First-principles data

Formula  Symmetry  Case  Functional  Median mean free path (MFP) of heat-conducting phonons [nm]  κ-weighted median phonon speed [km s⁻¹]  Median τph (heat carriers) [ps]
Pd2SnO6 (palladium tin oxide)  C2/m, monoclinic  temperature: 600 K  r²SCAN+rVV10  32  4.2  6.7
rhombohedral LaOF  -  temperature: 600 K  r2SCAN meta-GGA  10  2.8  3.6
TiO(IO3)2  Cmc21, orthorhombic  temperature: 300 K  r²SCAN+rVV10  15  2.5  6.1
SrBi2Se4  R-3m  at 600 K  r²SCAN+rVV10  12  1.5  7.6
δ-SrSiO3  -  temperature: 300 K  r2SCAN meta-GGA  32  2.7  10
TiSb3S8  R-3m, rhombohedral  temperature: 300 K  r²SCAN+rVV10  65  2.9  28
Sr2SiO4  Fddd, orthorhombic  temperature: 300 K  r2SCAN meta-GGA  21  2.7  6.8
MnPtS4  C2/m  at 600 K  r²SCAN+rVV10  51  2.7  16
InTaO4 (indium tantalum oxide)  C2/m, monoclinic  temperature: 600 K  r2SCAN meta-GGA  16  2.6  4.9
Ba2Ca2Sb2O  I4/mmm  at 300 K  r²SCAN+rVV10  31  2.2  14
Mg3N2  R-3c  at 300 K  r2SCAN meta-GGA  40  5.0  6.7
TaRuAs (tantalum ruthenium arsenide)  F-43m, cubic  temperature: 600 K  r2SCAN meta-GGA  27  2.6  9.0